We ran DFT (r2SCAN) on fcc Cu, Σ5 (310)[001] symmetric tilt GB (tensile loading along the GB normal, 0 K, lateral cell constrained, 40 sites, minimum in-plane width 3.6 Å, GBs 12 Å apart, E_cut = 520 eV, strain referred to the clean bicrystal length) and found that its most-elongated Cu-Cu bond distance at the stress peak is 4.07 angstrom, its radius of the largest empty sphere at the stress maximum, to the nearest atomic centre is 2.2 angstrom and its maximum interatomic lateral slip at the point of maximum stress is 0.2 angstrom.